Calculated properties

When BaSrScFeO6 (F-43m) is calculated with HSE06 (remark: doubtful: it includes the strain energy of another functional's geometry), the E_f is -2.50 eV/atom.
We ran PBE+U on Ba5Ni2VO10 (No. 139) and found that its E_f is -2.28 eV/atom.
We ran WC on Na2SnCl4I2 (No. 139) (remark: doubtful: it includes the strain energy of another functional's geometry) and found that its E_f is -1.20 eV/atom.
We ran HSE06 on Ir3Co4 (No. 44) (remark: not the ground state; doubtful: it includes the strain energy of another functional's geometry) and found that its E_f is -0.03 eV/atom.